{"compound": "H-passivated Si(001)-(2×1) with rebonded SB step edges", "system": "reaction BH3(g) + H* → BH2* + H2(g) (exchange with a surface group; the two bonds swap partners) at a surface Si atom that is rebonded to a step, 4.73 nm² cell", "method": "rev-vdW-DF2//r2SCAN+rVV10", "remark": "not checked against measurements; other bonds change too", "reaction energy (from the separated reactants to the separated products) [eV]": -0.79, "reaction energy (from the separated reactants to the adsorbed products, before desorption) [eV]": -0.85, "desorption energy of the gaseous product [eV]": 0.06}